DFT results

When Ga3PAs2 in No. 156 is calculated with DFT (PBEsol), the minimum optical phonon frequency ω_min at the Γ point (imaginary modes negative) is 55.62 cm^-1, the isotropic average of the lattice thermal conductivity tensor at 300 K is 32.30 W/(m K), the lattice thermal conductivity perpendicular to the c axis at 300 K is 33.66 W/(m K), the κL along the c axis at 300 K is 29.59 W/(m K) and the mean κ_lat of the monoisotopic crystal at T = 300 K is 32.98 W/(m K).
When Sr2Al3Ge in No. 25 is calculated with HSE06 hybrid DFT, the minimum optical phonon frequency ω_min at the Γ point (imaginary modes negative) is 87.18 cm^-1.
When Ag2GaAlO4 in No. 187 is calculated with PET-OMAD-S+D3(BJ) (machine-learned potential), the minimum optical phonon frequency ω_min at the Γ point (imaginary modes negative) is 19.07 cm^-1, the isotropic average of the lattice thermal conductivity tensor at 300 K is 27.25 W/(m K), the lattice thermal conductivity perpendicular to the c axis at 300 K is 30.01 W/(m K), the κL along the c axis at 300 K is 21.72 W/(m K) and the mean κ_lat of the monoisotopic crystal at T = 300 K is 27.61 W/(m K).
When LaRu2Si2N in No. 139 is calculated with SevenNet-l3i5 (machine-learned potential), the minimum optical phonon frequency ω_min at the Γ point (imaginary modes negative) is -98.58 cm^-1.
When Ag3Al in No. 65 is calculated with AM05, the minimum optical phonon frequency ω_min at the Γ point (imaginary modes negative) is 34.79 cm^-1.
We ran BEEF-vdW on L12 Fe3Ge and found that its minimum optical phonon frequency ω_min at the Γ point (imaginary modes negative) is 169.8 cm^-1.
When Hf4ZrS9Te in No. 156 ([11-20] axis strained uniaxially by -1.5%) is calculated with rVV10, the minimum optical phonon frequency ω_min at the Γ point (imaginary modes negative) is 12.71 cm^-1.
We ran DFT (PBEsol) on BaIr2Ni in R3m and found that its minimum optical phonon frequency ω_min at the Γ point (imaginary modes negative) is 45.35 cm^-1.
We ran PET-OMat-S (machine-learned potential) on BaSr2S3 in No. 71 and found that its minimum optical phonon frequency ω_min at the Γ point (imaginary modes negative) is 82.06 cm^-1.
When La4Se3SCl4 in No. 6 is calculated with DFT (PBEsol), the minimum optical phonon frequency ω_min at the Γ point (imaginary modes negative) is 60.33 cm^-1.
We ran DFT (PBEsol) on Sc2SeP in No. 166 and found that its minimum optical phonon frequency ω_min at the Γ point (imaginary modes negative) is 176.9 cm^-1, its ρab (phonon-limited, 300 K) is 14.28 micro-ohm cm, its 300 K lattice-scattering resistivity along c is 23.76 micro-ohm cm, its electron-phonon coupling constant λ is 0.257 and its mean free path le of conduction electrons at 300 K is 9.417 nm.
When Cs2MgCl4 in No. 139 is calculated with DFT (PBEsol), the minimum optical phonon frequency ω_min at the Γ point (imaginary modes negative) is 46.85 cm^-1, the isotropic average of the lattice thermal conductivity tensor at 300 K is 0.971 W/(m K), the lattice thermal conductivity perpendicular to the c axis at 300 K is 1.133 W/(m K), the κL along the c axis at 300 K is 0.646 W/(m K) and the mean κ_lat of the monoisotopic crystal at T = 300 K is 0.979 W/(m K).